DFT results

formula, case, method, remark, "vacancy binding energy, Eb, with a neighbouring Zr vacancy (positive if attractive) [eV]"
Y on Zr's site in amorphous Ru50Zr50, mean over sites, r²SCAN, not checked against measurements; a learned potential made the glass; only 1 site gave a value; sites were chosen for an easy hop of the host's atom, 0.35